Computed values

According to r²SCAN+DMFT at 600 K with no U on the anions, MgVO3 in Cmcm has a solar absorptance α_s of a 200 nm thick film (DMFT) of 25.5 %.